compound  system  functional  remark  highest phonon wavenumber at q = 0 (without LO–TO splitting) [1/cm]
MgZnPI  sheet  DFT-LDA  without LO-TO splitting  436